{"formula": "Li2TaNbO6", "sg": "R3", "case": "R3 order with 77% unlike pairs", "xc": "DFT-PBEsol", "energy relative to the R3 order with 100% unlike pairs [meV/atom]": 53.92}
{"formula": "ZrBi₂PbO₆", "sg": "No. 146", "case": "R3 ordering, 20% unlike pairs", "xc": "DFT (LDA)", "energy relative to the R3 order with 100% unlike pairs [meV/atom]": 20.23}
{"formula": "Y2LuScO6", "sg": "R3", "case": "R3 order with 50% unlike pairs", "xc": "HSEsol", "remark": "doubtful: it includes the strain energy of another functional's geometry", "energy relative to the R3 order with 100% unlike pairs [meV/atom]": 14.22}
{"formula": "InGa2AlO6", "sg": "R3", "case": "R3 order with 46% unlike pairs", "xc": "PBEsol+D3", "remark": "doubtful: it includes the strain energy of another functional's geometry", "energy relative to the R3 order with 100% unlike pairs [meV/atom]": 30.41}
{"formula": "Al₂GaYO₆", "sg": "No. 155", "case": "R3 ordering, 75% unlike pairs", "xc": "DFT-PBEsol", "remark": "doubtful: it includes the strain energy of another functional's geometry", "energy relative to the R3 order with 100% unlike pairs [meV/atom]": 16.07}